First-principles data

Q: What does r2SCAN meta-GGA give for sulfur at the (11-23)[1-100] symmetric tilt grain boundary in hcp ruthenium (substituting for Ru 0.6 Å from the boundary plane, one solute atom per 0.83 nm²) (remark: this method missed its lab check)?
A: The segregation energy ΔE_seg from a bulk Ru substitutional site (negative if bound) is -2.15 eV.